We ran r2SCAN-D4//ωB97X-D3(BJ) on the gas-phase dissociative ionization e⁻ + GeH3Ph → GeH2Ph + H⁺ + 2 e⁻ (remark: not checked against measurements) and found that its 0 K thermochemical threshold energy is 16.97 eV.